Ce-alloyed polar Pca2₁ HfO2 with Ce on 6.25% of cation sites, (111) film at -1% biaxial strain, one quasi-random Hf30Ce2O64 cell, uniform polarization reversal with the polar and spacer layers swapping roles
functional: r²SCAN+rVV10
remark: not checked against measurements
reaction energy of polarization switching, E_final − E_initial, without dopant rearrangement: 0.0 meV per formula unit
c-axis spontaneous polarization, half the polarization change on switching: 53.2 μC/cm2
out-of-plane spontaneous polarisation: 31.4 μC/cm2

In2O3 in the amorphous phase, In atom (bonded to 5 O; 3.95 Å from the defect) at an O vacancy holding one H (charge +1; as H on metal; the missing O was bonded to 4 In; nearest metals In at 2.0 Å, In at 2.5 Å, In at 2.6 Å, In at 3.0 Å and In at 3.7 Å)
functional: DFT (r2SCAN)
remark: such values missed their lab check, which had only other elements; a learned potential made the glass
QCC C_Q for In-115: -286 MHz
EFG tensor asymmetry: 0.47

hydrogenated amorphous silicon carbide (SiC:H) with 42% H (modelled as Si40C44H60), reaction Si-Si + NH3 → Si-NH2 + H-Si of one molecule with one Si-Si bond, at one 2.39 Å bond picked for a low product, with the attacked Si bonded to 1 H, 2 C and 1 Si, and the leaving Si to 2 C and 2 Si at angles of 95°, 115° and 130° to the bond
functional: r²SCAN+rVV10
remark: this method missed its lab check on reaction energies; the glass is a bond-switching model
reaction free energy ΔG (T = 25 °C, p = 1 bar for each gas): 0.08 eV
reaction free energy ΔG (T = 400 °C, p = 1 bar for each gas): 0.68 eV
reaction free energy ΔG (T = 900 °C, p = 1 bar for each gas): 1.42 eV

bare NiAl(110), Al atom (bonded to 2 C, and to 2 Ni of the surface) of intact adsorbed AlHMe2, coverage 1.08 per nm²
functional: PBEsol ΔSCF on r²SCAN+rVV10 geometries
remark: not checked against measurements; partly dissociated, with a bond stretched by over 18%
core-level Al 2p3/2 binding-energy shift (relative to Al bonded to H and 2 C in gaseous AlHMe2, after adding the adsorbate-free surface's work function): -2.68 eV

H2S on the AlN(0001) surface with 3/4 ML OH and 1/4 ML H2O on the top Al atoms, coverage 1.00 per nm², intact
functional: r²SCAN+rVV10
remark: the slab has an unscreened polarization field; the surface is metastable, as it has a lower form
E_def,surf: 0.10 eV
energy cost of distorting the adsorbate from its free geometry to its adsorbed geometry: 0.00 eV
interaction energy between the deformed adsorbate and the deformed surface: -0.41 eV
E_c^nl contribution to E_ads: -0.12 eV
zero-point energy change upon adsorption (ΔZPE): 0.06 eV
highest harmonic wavenumber of the adsorbate: 2699 1/cm

amorphous mixed oxide of indium, gallium and zinc in the atomic proportions 3:1:1, O atom (neighbours Zn at 1.99 Å (which has 3 O), In at 2.07 Å (6 O), In at 2.19 Å (6 O), In at 2.47 Å (7 O); 2.87 Å from the defect) at interstitial H (charge -1; as H on metal; nearest metals Zn at 1.6 Å, Zn at 1.7 Å, In at 2.6 Å, In at 2.7 Å and In at 3.5 Å)
functional: HSE06 ΔSCF on r²SCAN geometries
remark: not checked against measurements; a learned potential made the glass; usually not the lowest form at this charge; includes a lasting rearrangement of the glass; without the cell's charged background, about 0.2 eV higher per unit of positive charge
O 1s chemical shift in binding energy, referenced to the average of all O sites in the defect-free film: -0.62 eV

amorphous Al2O3 surface bearing 7.2 OH groups per nm², reaction SiH3(nBu) → SiH2(nBu)* + H* (SiH3(nBu) = butylsilane), 1.11 nm² cell
functional: HSE06-D3(BJ)//r²SCAN+rVV10
remark: r2SCAN+rVV10 missed its lab check on barriers; includes a surface proton's move; one patch of a glass that a learned potential made; the slab has a lower form
activation barrier from the adsorbed state: 0.94 eV

gas-phase reaction BF3 → BF2 + F
functional: RPBE//PBE0-D3(BJ)
remark: not checked against measurements
ΔH_r(T = 298 K): 670.2 kJ mol⁻¹

N dangling bond (backed by three Ga) with added H near the interface of Al2SiO5 on GaN(0001), 1.3 Å into the GaN from interface 2, the N face, (000-1), of GaN against Al2SiO5
functional: HISS
remark: one site in one model; a lower structure may be missing; not checked against measurements
ΔE(passivation) with H2 molecules as the source or sink of atoms, for ε_F at midgap in GaN (negative values exothermic): -2.37 eV

Si2I6 as a crystalline solid, molecular crystal, space group R-3, 1 formula unit per primitive cell
functional: PBE0-D4//rev-vdW-DF2
remark: the same calculation in rev-vdW-DF2 missed its lab check on differences between like compounds; melting and decomposition are ignored
log₁₀(P_sat/Pa) at 25 °C: -7.1
log₁₀(P_sat/Pa) at 125 °C: -1.5
log₁₀(P_sat/Pa) at 175 °C: 0.3
log₁₀(P_sat/Pa) at 225 °C: 1.8
T_sub(P_vap = 1 Torr): 511 K

tetragonal barium titanium oxide [P4mm, no. 99], substitutional Sb impurity at the Ti site
functional: hybrid DFT (HSE06)
remark: the perfect host is probably unstable at 0 K; this method missed its lab check
max. stable charge state q: 1 e

amorphous InGaZnO4 bearing 6.9 OH groups per square nanometer, O atom (bonded to O, and to Ga of the surface) of intact adsorbed O3, coverage 0.86 per nm²
functional: PBEsol ΔSCF on r²SCAN+rVV10 geometries
remark: its lab check passed, but had no case like this; one small patch, and a learned potential made the glass; the surface is metastable, as it has a lower form; a bond of the surface opens
O 1s binding energy (referenced to the vacuum level of the adsorbate-free surface, calibrated to one measured line): 536.57 eV
ΔBE(O 1s) vs. the substrate peak: 1.92 eV

hydroxylated monoclinic HfO2(-111), with 2.3 terminal OH and 2.3 bridging OH per nm², etch step *Hf + *OH + HF(g) + H2O(g) → *Hf-F + H2O(g) + H2O(g) (HF turning OH into H2O, with H2O as the proton's relay), 1.31 nm² cell
functional: r²SCAN+rVV10
remark: not checked against measurements; a better way to the gas may need less; no saddle was found; the barrier from the intact adsorbed state is unknown
highest overall barrier between any state and a later state, with the desorption step counted: 2.56 eV

a-Si3N4 with 4.3 NH2/nm² and 4.3 NH/nm², reaction EtOH → OEt* + H* (by O-H scission, opening one of the surface's Si-N bonds; EtOH = ethanol), 1.16 nm² cell
functional: r²SCAN+rVV10
remark: this method missed its lab check on barriers; its edge-sharing tetrahedra may be unusually reactive; one patch of a glass that a learned potential made; the slab has a lower form
activation barrier from the adsorbed state: 1.29 eV
E_TS relative to the separated reactants: 0.41 eV

Ar + Cd system (two neutral atoms in free space), lowest electronic state found, relative to the separate atoms
functional: scalar-relativistic Hartree-Fock
remark: not checked against measurements
interaction energy at a separation of 0.7 Å: 548.9 eV
interaction energy at a separation of 0.8 Å: 329.3 eV
interaction energy at a separation of 0.9 Å: 206.0 eV
interaction energy at a separation of 1 Å: 134.9 eV
interaction energy at a separation of 1.1 Å: 91.47 eV
interaction energy at a separation of 1.2 Å: 63.35 eV

Ta((CH3)3CN)(NH) adsorbed on N-terminated ε-TaN(10-11)
functional: rev-vdW-DF2
remark: this method missed its lab check
ΔE_f [Ta(s), CH4(g), NH3(g), H2(g) reference]: 0.08 eV

bare TiN(100) vs. a-SiO2, σ(OH) = 4.1 nm⁻², initial uptake of (1-ethyl-1,4-cyclohexadiene)(ethylbenzene)ruthenium after the inhibitor butanal (100 Pa; a full layer wherever it stays), precursor at 10 Pa
functional: transition-state theory on optB88-vdW//r²SCAN+rVV10 (no better than guessing on published processes)
remark: r2SCAN+rVV10 missed its lab check on sticking probabilities; first steps on ideal surfaces, not a film's selectivity; one patch of a glass that a learned potential made; the limits are for a further step that takes 1 s or no time; the reference surface relaxed to a lower form; the slab has a lower form; this approach missed its lab check on selectivity; uptake on SiO2 is rough; uptake on TiN(100) may be too low
lower limit of the base-10 logarithm of the rate of uptake on TiN(100) relative to that on SiO2 at 250 °C: -47.1
lower limit of the base-10 logarithm of the rate of uptake on TiN(100) relative to that on SiO2 at 350 °C: -40.4
log10(r_TiN(100)/r_SiO2) upper bound (250 °C): -42.6
log10(r_TiN(100)/r_SiO2) upper bound (350 °C): -34.5

gas-phase reaction Si(CH3)3(NHSi(CH3)3) + cyclo[OSiH2OSiH2OSiH2OSiH2] → Si(CH3)3(NHSiH2OSiH2OSiH2OSiH2OSi(CH3)3), second reactant: a molecular model of a siloxane ring of four Si; surface modeled: silica
functional: ωB97M-V//ωB97X-D3(BJ)
Eckart tunneling coefficient of the highest-lying transition state at 100 °C: 1
Eckart tunneling coefficient of the highest-lying transition state at 200 °C: 1
Eckart tunneling coefficient of the highest-lying transition state at 300 °C: 1
Eckart tunneling coefficient of the highest-lying transition state at 400 °C: 1

a shorted capacitor of tetragonal (P4mm) PbTiO3 (001) between SrO-ended SrRuO3(001) electrodes, 17 cation planes thick, ending in TiO2, cubic perovskite SrRuO3 strained to fit the film, abrupt single-domain model, with Al in place of all the outermost cations at its top interface, polarized toward the top interface, reached by spontaneous reversal from the opposite polarity
functional: r²SCAN+rVV10
remark: not checked against measurements
ε_zz at the film center (relative to bulk at the same in-plane lattice): -1.7 %
avg. out-of-plane polar cation–anion offset (bulk): 0.41 Å

amorphous SiO2 surface bearing 4.1 OH groups per nm², reaction [C2H2N3]* + Ru(tmm)(CO)3 → [C2H2N3]Ru(tmm)(CO)2* + CO (Ru(tmm)(CO)3 = tricarbonyl(trimethylenemethane)ruthenium) at a full inhibitor layer of 1,2,4-triazole (bound by triazole + OH* → C2H2N3* + H2O; 3.4 per nm²), less one molecule per cell,, 1.45 nm² cell, gas at 10 Pa
functional: transition-state theory on optB88-vdW//r²SCAN+rVV10
remark: not checked against measurements; from a constrained structure, not a true saddle; one patch of a glass that a learned potential made; the slab has a lower form; with estimated vibrations
Arrhenius activation energy at 250 °C, relative to the adsorbed state: 1.91 eV
base-10 logarithm of the unimolecular rate constant from the adsorbed state in s⁻¹ at 250 °C: -5.6
log10 of the backward rate constant (s⁻¹) at 250 °C: 4.1
log10 of the reactive sticking coefficient at 250 °C: -16.1

Cl on O's site in amorphous In-Ga oxide (In:Ga = 3:1), Fermi level at the conduction band minimum, against ½Cl2 and ½O2
functional: DD-PBE0
remark: a learned potential made the glass; not checked against measurements; the sites that gave a value needn't be typical; some sites trap no further electrons; some of its traps are shallow in r2SCAN, and may ionise in a larger cell
std. dev. of formation energy over sites, q = -1: 0.88 eV

Ga–O bond cleavage in Ga(OH)2(H2O)-OGa(OH)2(H2O) (a cluster model of Ga2O3) by HF in aqueous solution, 3 further explicit waters, etchant at 1 mol/L, a path on which the metal first binds the new group
functional: ωB97M-V/C-PCM//B3LYP-D4
remark: this method missed its lab check; includes the metal's uptake of water; the metal may hold too few waters; forms with a further bridge, which can be much lower, were left out
ΔG of the reactant complex vs. separated reactants (25 °C): -5.9 kJ mol⁻¹
Gibbs free energy of the first transition state (Ga-F bond formation) relative to the separated reactants at 25 °C: 23.7 kJ mol⁻¹
Gibbs free energy of the intermediate (bond intact, new non-water ligand on the metal) relative to the separated reactants at 25 °C: -32.8 kJ mol⁻¹
Gibbs energy at 25 °C of the second transition state, where the gallium–oxygen bond breaks, referenced to infinitely separated reactants: -3.1 kJ mol⁻¹
Gibbs energy ΔG of the post-reactive complex relative to the reactants at infinite separation (25 °C): -18.2 kJ mol⁻¹

amorphous mixed oxide of indium, gallium and zinc in the atomic proportions 2:1:1, O atom (neighbours Ga at 1.92 Å (which has 4 O), In at 2.11 Å (5 O), In at 2.25 Å (6 O), In at 2.45 Å (5 O)), defect-free, quenched sample 3
functional: DFT (r2SCAN)
remark: not checked against measurements; a learned potential made the glass
O 1s binding energy shift in the initial-state approximation, relative to the O mean in the pristine film: 0.47 eV

pyridine adsorbed on a free monolayer of MoS2, coverage 0.72 per nm², intact
functional: r²SCAN+rVV10
net Bader charge of the adsorbate: 0.02 e
VL shift upon adsorption: -0.15 eV